{"formula": "bare Mo(110)", "case": "N atom (bonded to 2 C and Si, and to Mo of the surface) of intact adsorbed SiMe3(NMe2), coverage 0.89 per nm²", "xc": "RPBE ΔSCF on r²SCAN+rVV10 geometries", "remark": "not checked against measurements; at best metastable, as a reacted form is lower", "N 1s core-level shift vs. N bound to 2 C and Si in gas-phase DMATMS after adding the work function of the adsorbate-free surface [eV]": 0.41}
{"formula": "anatase polymorph of TiO₂ with 1 O-site vacancy and substitution of 2 Ti by Er per 12 formula units", "case": "lowest arrangement found, stress-free, space group P1, the ideal anatase cell's axes a ≤ b, single domain at 0 K and fixed strain", "xc": "LDA", "remark": "the same calculation in r2SCAN+rVV10 missed its lab check", "average static dielectric constant": 34.2, "zero-frequency relative permittivity along a": 45.5, "static ε_r along b": 36.2, "static relative permittivity along the c axis": 21.0}
{"formula": "Lu/Ta co-substituted Pca2₁ Hf₀.₅Zr₀.₅O₂ (Lu on 12.5% of cation sites, Ta on 12.5% of cation sites)", "case": "stress-free, one quasi-random Hf12Zr12Lu4Ta4O64 cell, uniform polarization reversal through the tetragonal structure", "xc": "LDA", "remark": "not checked against measurements", "barrier height for polarization switching [meV per formula unit]": 52.4, "energy of the polarization-reversed state with respect to the starting state, for a fixed dopant arrangement [meV per formula unit]": -2.1, "spontaneous polarisation along c, taken as half the switched charge [μC cm⁻²]": 56.7}
{"formula": "H-terminated Si₀.₅Ge₀.₅(100)-(2×1) surface with one H per dimer atom", "case": "etch step (*Ge)2(*SiH)GeF + HF(g) + H2O(g) → (*Ge)(*SiH)GeF2 + *GeH + H2O(g) (HF breaking the Ge-Ge back bond, with H2O as the proton's relay), 1.22 nm² cell", "xc": "transition-state theory on HSE06-D3(BJ)//r²SCAN+rVV10", "remark": "r2SCAN+rVV10 missed its lab check on barriers; one random arrangement of the alloy", "log10 of the rate constant (s⁻¹) from the adsorbed state at 25 °C": -16.3, "log10 of the rate constant (s⁻¹) from the adsorbed state at 250 °C": -4.3, "log10 of the rate constant (s⁻¹) from the adsorbed state at 600 °C": 2.1}
{"formula": "reaction BFCl⁺(g) → BCl(g) + F⁺(g)", "xc": "ωB97M-V//ωB97X-D3(BJ)", "remark": "not checked against measurements", "fragmentation energy at 0 K [eV]": 15.00}
{"formula": "interstitial Rh in amorphous InGaZnO₄", "case": "charge +3, Fermi level at mid-gap, mean over cells' lowest sites", "xc": "r²SCAN+rVV10 on r²SCAN geometries", "remark": "not checked against measurements; a learned potential made the glass", "solution energy referenced to bulk Rh [eV]": -0.53, "solution energy relative to an isolated Rh atom [eV]": -6.32}
{"formula": "migration of N along a Σ3 [11̄0](111) symmetric tilt grain boundary in fcc-Rh", "xc": "r2SCAN", "remark": "this method missed its lab check", "E_seg relative to the most stable bulk Rh site (negative = bound) [eV]": 0.00}
{"formula": "EtOH adsorbed on hydroxylated monoclinic ZrO2(-111), with 4.5 bridging OH per nm²", "case": "coverage 0.75 per nm², intact", "xc": "ωB97M-V//r²SCAN+rVV10", "remark": "not checked against measurements; a bond of the surface opens", "binding energy to the surface (negative if bound) [eV]": -1.35}
{"formula": "reaction WOF(g) + e⁻ → WO⁻(g) + F(g)", "xc": "CCSD(T)//ωB97X-D3(BJ)", "remark": "not checked against measurements", "thermochemical threshold E_th(0 K) [eV]": 4.80}
{"formula": "wurtzite zinc oxide", "sg": "P6₃mc", "case": "zinc-site manganese (MnZn), net spin 3 μB at charge +2 and 4 μB at charge +1", "xc": "HISS", "remark": "this method missed its lab check", "(2+/+) charge transition level above the VBM [eV]": 0.25, "(2+/+) charge transition level below the CBM [eV]": 3.21}
{"formula": "monoclinic HfO2", "sg": "P21/c", "case": "F on O's site next to a vacancy of O, on the O site with 4 Hf neighbours at a mean 2.20 Å and the O site with 3 Hf neighbours at a mean 2.08 Å, net spin 0 μB at charge +1 and 1 μB at charge 0", "xc": "r2SCAN", "remark": "the host also self-traps holes; such values missed their lab check", "emission FWHM at 0 K for hole capture in charge state 0 [eV]": 0.46}
{"formula": "clean Cu(111) vs. methylated amorphous SiO₂ as a proxy for SiOCH, with Si-CH₃ and OH densities of 2.8 and 1.4 nm⁻²", "case": "initial uptake of bis(cyclopentadienyl)ruthenium after the inhibitor butylphosphonic acid (100 Pa; a layer with a one-molecule gap in each cell wherever it stays, which leaves SiOCH with none), precursor at 10 Pa", "xc": "transition-state theory on r²SCAN+rVV10 (no better than guessing on published processes)", "remark": "this method missed its lab check on sticking probabilities; first steps on ideal surfaces, not a film's selectivity; one patch of a glass that a learned potential made; the slab may have a lower form; this approach missed its lab check on selectivity; uptake on Cu(111) is rough; uptake on SiOCH may be too low", "decadic logarithm of the uptake rate ratio r(Cu(111))/r(SiOCH) at 250 °C": -12.6, "decadic logarithm of the uptake rate ratio r(Cu(111))/r(SiOCH) at 350 °C": -11.2}
{"formula": "O₂ adsorbed on an amorphous Al₂O₃ surface carrying 7.2 F per nm²", "case": "coverage 0.90 per nm², intact", "xc": "HSE06-D3//r²SCAN+rVV10", "remark": "not checked against measurements; one small patch, and a learned potential made the glass; the surface is metastable, as it has a lower form", "binding energy to the surface (negative if bound) [eV]": -0.19}
{"formula": "solid Os(C7H10)(C6H6) (C7H10 has SMILES CC1=CCCC=C1)", "case": "molecular crystal, space group P212121, 4 formula units per primitive cell, hypothetical packing copied from the Ru analogue", "xc": "rev-vdW-DF2", "density [g/cm³]": 2.325, "shortest lattice parameter [Å]": 7.765, "second-longest unit-cell edge [Å]": 10.925, "maximum cell length [Å]": 12.207}
{"formula": "a-In-Ga-O (cation ratio In:Ga = 3:1)", "case": "metal atom (of those within 4 Å) whose 1s level changes most at an O vacancy (charge +2)", "xc": "HSE06 on r²SCAN geometries", "remark": "such values missed their lab check, which had only other elements; a learned potential made the glass; some sites include a lasting rearrangement of the glass", "mean magnitude of the ¹¹⁵In quadrupolar coupling constant C_Q over 12 sites where that atom is In [MHz]": 245, "min abs(C_Q) for ¹¹⁵In over 12 sites where that atom is In [MHz]": 97, "upper end of the range of ¹¹⁵In C_Q magnitudes at 12 indium sites [MHz]": 436, "1σ width of the distribution of indium-115 quadrupolar coupling (C_Q) magnitudes over 12 In sites [MHz]": 104, "site-averaged magnitude of C_Q for ¹¹⁵In coordinated to 5 O (7 sites) [MHz]": 265, "site-averaged magnitude of C_Q for ¹¹⁵In coordinated to 6 O (3 sites) [MHz]": 136}
{"formula": "gas-phase dissociation tmeda → CH2NMe2 + CH2NMe2", "case": "parent molecule: tetramethylethylenediamine", "xc": "B2GP-PLYP-D3(BJ)//ωB97X-D3(BJ)", "remark": "not checked against measurements", "bond cleavage energy at 0 K [eV]": 2.88}